| compound | symmetry | system | method | remark | result |
|---|---|---|---|---|---|
| InAl₃As₄ | P4̄3m, no. 215 | potassium atom occupying an indium lattice site, alloy with an ordered atomic arrangement | DD-RSH-CAM | - | emission bandwidth at room temperature for electron capture by a center of charge -1 0.24 eV |
| ScAl7N8 | Cm | Au on Al's site, an ordered alloy, on the 2a site with 4 N neighbours at a mean 1.91 Å | HSE06 hybrid DFT | - | emission bandwidth at room temperature for electron capture by a center of charge -1 0.53 eV |
| Zn₄SeS₃ | P4̄3m, no. 215 | bismuth atom occupying a zinc lattice site, alloy with an ordered atomic arrangement | DD-RSH-CAM | - | PL FWHM (300 K, hole capture, initial charge 0) 0.45 eV |
| MgZnSe₂ | P4̄m2, no. 115 | interstitial tungsten atom, alloy with an ordered atomic arrangement | HSE06 hybrid DFT | a lower state may be missing; this method missed its lab check on levels | PL FWHM (300 K, hole capture, initial charge +1) 0.34 eV |
| MgZnO₂ | Pmc2₁, no. 26 | ruthenium atom occupying a magnesium lattice site, alloy with an ordered atomic arrangement | DD-RSH-CAM | - | PL FWHM (300 K, hole capture, initial charge 0) 0.70 eV |
| ordered inverse spinel Zn₂SnO₄ | P4₁22, no. 91 | interstitial molybdenum atom | HSE06 hybrid DFT | a lower state may be missing; the guest may have taken a host atom's site; this method missed its lab check on levels | PL FWHM (300 K, hole capture, initial charge +3) 0.67 eV |
| Aurivillius-phase SrBi₂Ta₂O₉ | Cmc2₁, no. 36 | cerium atom occupying a strontium lattice site | HSE06 hybrid DFT | not checked against measurements | emission bandwidth at room temperature for electron capture by a center of charge +2 0.69 eV |
| ceria (CeO₂) | Fm3̄m, no. 225 | bismuth atom occupying a cerium lattice site | DD-RSH-CAM | a charge may not be stable; this method missed its lab check on levels | emission bandwidth at room temperature for electron capture by a center of charge 0 0.64 eV |
| cubic GaP | - | niobium atom occupying a gallium lattice site | HSE06 hybrid DFT | - | emission bandwidth at room temperature for electron capture by a center of charge +1 0.22 eV |
| luzonite Ga₃AlAs₄ | P4̄3m, no. 215 | antimony atom occupying a gallium lattice site, alloy with an ordered atomic arrangement | HSE06 hybrid DFT | - | emission bandwidth at room temperature for electron capture by a center of charge +2 0.25 eV |
| 2H-MoTe₂ | P6₃/mmc, no. 194 | bromine atom occupying a tellurium lattice site | DD-RSH-CAM | this method missed its lab check on levels | PL FWHM (300 K, hole capture, initial charge 0) 0.23 eV |
| Mg3CdTe4 | P-43m | Au on Cd's site, an ordered alloy | HSE06 hybrid DFT | - | emission bandwidth at room temperature for electron capture by a center of charge 0 0.28 eV |
| trigonal YOF | - | iron atom occupying an yttrium lattice site | HSE06 hybrid DFT | this method missed its lab check on levels | PL FWHM (300 K, hole capture, initial charge -1) 0.75 eV |
| InAlP₂ | P4̄m2, no. 115 | chromium atom occupying an indium lattice site | HSE06 hybrid DFT | this method missed its lab check on levels | emission bandwidth at room temperature for electron capture by a center of charge 0 0.27 eV |
| cubic ZnS | - | arsenic atom occupying a zinc lattice site | HSE06 hybrid DFT | - | PL FWHM (300 K, hole capture, initial charge 0) 0.51 eV |
| GaAlSb₂ | P4̄m2, no. 115 | interstitial tantalum atom, alloy with an ordered atomic arrangement | HSE06 hybrid DFT | a lower state may be missing; this method missed its lab check on levels | emission bandwidth at room temperature for electron capture by a center of charge +2 0.18 eV |